Computed values

According to PET-OMat-S (machine-learned potential), Li4NbO4 [I4/m, tetragonal] (+1% biaxial strain in the (001) plane) has an energy relative to the unstrained cell of 0.736 meV/atom and a mean in-plane stress, positive in tension of 0.951 GPa.